Calculated properties

compound & symmetry & theory & calculated density [g/cm3] & formation energy ΔE$_{cp}$ relative to the most competing phases [meV atom⁻¹] & Fermi-level density of states [per eV per atom] \\
\hline
HfTi$_2$Ge & Cmcm & DFT-PBEsol & 8.40 & 14 & 0.66 \\